Calculations on the (110) face of Ca2Mg3Y (#123) (10.8 Å thin film) with GGA-PBEsol yield a surface energy σ of 0.76 J m-2. Calculations on the (001) surface of celestine (SrSO4) (Pnma) (3.4 Å film) with GGA-PBEsol yield a surface energy σ of 0.43 J m-2. Calculations on the (001) face of CdSn4Te5 (#139) (15.5 Å thin film) with PET-OMat-S (machine-learned potential) yield a surface energy σ of 0.14 J m-2. With HSE, we obtain for the (10-10) face of Ti6ZnAs2 (#189) (11.9 Å thin film) (remark: doubtful: it includes the strain energy of another functional's geometry) a surface energy σ of 2.11 J m-2.